We ran G0W0 from r2SCAN on CsLi2TaS4 (space group Ama2) (start: r²SCAN) and found that its least direct gap by G0W0 from r2SCAN is 4.93 eV and its excess of the least direct gap over the band gap by G0W0 from r2SCAN is 0.11 eV. When KB2F7 (space group Pca21) (start: r²SCAN) is calculated with G0W0 from r2SCAN, the least direct gap by G0W0 from r2SCAN is 14.10 eV and the excess of the least direct gap over the band gap by G0W0 from r2SCAN is 0.01 eV.